Simulation summary

LDA gives neutral Va_O (site 1 of 3) in orthorhombic Sn₃GeO₈ in Immm (24-atom supercell, referenced to the pure elements) (remark: doubtful) a defect formation energy of 4.31 eV. PBEsol gives neutral Va_Ga in trigonal GaSb in P3m1 (36-atom simulation cell, Sb-rich chemical potentials) a defect formation energy of 1.56 eV.